When a surface Hf atom (bonded to 6 O, and to O of the adsorbate; 2.3 Å below the adsorbate-free surface's top heavy atom; one of 2 alike) beside intact adsorbed acetone on HfO2 (amorphous, 6.7 surface OH per nm²) (adsorbed at a surface density of 0.84 × 10¹⁴ per cm²) is calculated with r²SCAN+rVV10 (remark: one small patch, and a learned potential made the glass; a bond of the surface opens), the shortest bond length Hf-O is 2.02 Å, the longest bond length Hf-O is 2.33 Å and the bond length Hf-O (to the adsorbate) is 2.27 Å.